First-principles data

Calculations on trigonal dizirconium carbide [P-3m1] with DFT (r2SCAN) yield an average volume per atom of 17.5 Å3/atom.
Calculations on hexagonal KInO2 [P63/mmc] with hybrid DFT (HSE06) yield an average volume per atom of 14.5 Å3/atom.